Computed values

At the GGA-PBEsol level, the (100) surface of BaMn2Bi2 (I4/mmm) (6.8 Å film) (remark: not the ground state) shows a density of states within about 0.2 eV of the Fermi level of 0.676 states/eV per atom and a largest spin moment on one atom of 3.075 μB.